Formula & Symmetry & Case & Theory & Remark & Surface energy [J/m2] \\
\hline
Ba3Rh(CN)3 & P63/m & (11-20) surface & DFT-r2SCAN & - & 0.53 \\
Zr6CuPb2(21-30) & P-62m, #189 & - & DFT-r2SCAN & - & 1.61 \\
Ti4GaC3(10-10) & P6_3/mmc, #194 & - & DFT-r2SCAN & - & 2.12 \\
Zn(OH)Cl(11-20) & P6_3mc, #186 & - & r2SCAN+rVV10 & - & 0.44 \\
SrBON(10-11) & R-3c, #167 & - & DFT-r2SCAN & - & 0.92 \\
CaZnSeS(11-21) & P3m1, #156 & - & DFT-r2SCAN & may be polar & 0.44 \\
Mn5Co6Al(132) & Cmmm, #65 & - & DFT-r2SCAN & - & 2.42 \\
ZrFe6Ge4(01-12) & R-3m, #166 & - & DFT-r2SCAN & - & 1.40 \\
Ag3AsSe4 & Pmn21 & (010) surface & DFT-r2SCAN & - & 0.14 \\
NaSb(101) & P2_1/c, #14 & - & DFT-r2SCAN & - & 0.23 \\
MoRh2(100) & Pnma, #62 & - & DFT-r2SCAN & - & 2.78 \\
ErNi4As2(221) & P4_2/mnm, #136 & NM calculation & DFT-r2SCAN & - & 1.47 \\
Ba3GeO4(110) & Pmn2_1, #31 & - & DFT-r2SCAN & perhaps lowered by a distortion & 0.46 \\
Sr2ZnSbP(10-11) & P-6m2, #187 & - & DFT-r2SCAN & - & 0.30 \\
normal spinel magnesium indium sulfide(100) & - & - & r2SCAN+rVV10 & - & 0.63 \\
LaMnSbO6(11-22) & P312, #149 & - & DFT-r2SCAN & - & 1.21 \\
Cu2In2TeS3(110) & C2, #5 & - & r2SCAN+rVV10 & - & 0.57 \\
Ta3Pd2(001) & I4/mmm, #139 & - & r2SCAN+rVV10 & - & 2.18 \\
Er3TlN(110) & Pm-3m, #221 & - & DFT-r2SCAN & - & 1.46 \\
half-Heusler yttrium platinum antimonide(210) & - & - & DFT-r2SCAN & - & 1.30 \\
Bi4O4Se3 & Amm2 & (100) surface & r2SCAN+rVV10 & perhaps lowered by a distortion & 0.66 \\
GaCrO3 & C2/c & (201) surface & r2SCAN+U & - & 1.38 \\
YTaN2 & Pnma & (012) surface & DFT-r2SCAN & - & 1.91 \\
TiV2O4 & Cmmm & (110) surface & r2SCAN+rVV10 & - & 1.59 \\